DFT results

compound	space group	system	theory	result
TiNb2Co8Al	Fmm2	-	DFT (PBEsol)	mean interatomic distance between niobium and its 12 nearest neighbouring atoms 2.560 Å
SrBi2O6	P-31m	Y_Sr defect, 1 in 6	DFT (PBEsol)	energy of substitution -1.6 eV